Simulation summary

crystal	system	method	remark	solution energy per indium atom from bixbyite In₂O₃, releasing monoclinic HfO₂ [eV per In]	ΔE_vac(doped) − ΔE_vac(undoped) with ΔE_vac taken as dopant-side face minus far face [eV]
free-standing (001) slab of monoclinic (P21/c) HfO₂ with 6 cation layers	2×1 cell, bare, doped with 2 In for Hf and 1 O vacancy per 53 Å² cell, dopants in the outermost cation layer	PBEsol on r2SCAN+rVV10 geometries	not checked against measurements	-0.020	-0.06